r2SCAN+rVV10 predicts that PdPt2CdIn2 [Cmmm, No. 65] has a highest plasma frequency of any direction of 8.29 eV and a difference between the highest and the lowest plasma frequency of 4.45 eV.
r2SCAN+rVV10 gives NdIrPt2Be2 [Cmmm, No. 65] a highest plasma frequency of any direction of 7.64 eV and a difference between the highest and the lowest plasma frequency of 3.91 eV.
r2SCAN+rVV10 gives Lu5Ir3 [P6_3/mcm, No. 193] a highest plasma frequency of any direction of 2.49 eV and a difference between the highest and the lowest plasma frequency of 0.05 eV.
DFT-r2SCAN gives Rb10Cu7Hg5Te20 [P-4m2, No. 115] a highest plasma frequency of any direction of 4.73 eV, a root-mean-square Fermi velocity of 10.57 10⁵ m/s, a resistivity times mean free path of 44.6 10⁻¹⁶ Ω m², a resistivity times mean free path, along the best axis of 29.7 10⁻¹⁶ Ω m² and a spin polarisation of the current, negative for the minority spin of 0.0 %.
r2SCAN+rVV10 predicts that Rh3InPb2 [P-6m2, No. 187] has a highest plasma frequency of any direction of 6.82 eV and a difference between the highest and the lowest plasma frequency of 4.40 eV.
r2SCAN+rVV10 gives LaAl2Ge2 [P-3m1] a highest plasma frequency of any direction of 5.28 eV and a ratio of the middle to the lowest plasma frequency of 2.6.
r2SCAN+rVV10 predicts that PbTa2Te4 [R-3m] has a highest plasma frequency of any direction of 3.62 eV and a mean plasma frequency within the layers of 3.62 eV.
r2SCAN+rVV10 gives TaPb7Se2 [P3m1, No. 156] a highest plasma frequency of any direction of 6.33 eV and a difference between the highest and the lowest plasma frequency of 2.51 eV.